Crystal	Space group	Functional	Remark	E<sub>form</sub> [eV/atom]
Mg<sub>4</sub>SnGeSi<sub>2</sub>N<sub>8</sub>	P1	WC	doubtful: it includes the strain energy of another functional's geometry	-0.89
c-boron arsenide	-	PBEsol	-	-0.03